DFT results

DFT-HSE06 predicts that a near-interface Ge dangling-bond defect backed by one Ge and two Si at SiO2 on relaxed Si0.5Ge0.5(001) (0.5 Å into the Si0.5Ge0.5 from interface 2, total charge -1, reaction: Ge-H + H in a bond of the channel → bare Ge + H2) (remark: one path at one site in one model; the bonds that change differ from those named; may include a change elsewhere in the stack; this method missed its lab check) has an energy of the initial state relative to the neutral dangling bond alone, H2 in the gas and an electron at the conduction edge of Si0.5Ge0.5 of 0.00 eV, an energy of the transition state relative to the neutral dangling bond alone, H2 in the gas and an electron at the conduction edge of Si0.5Ge0.5 of 1.04 eV and an energy of the final state relative to the neutral dangling bond alone, H2 in the gas and an electron at the conduction edge of Si0.5Ge0.5 of -0.43 eV.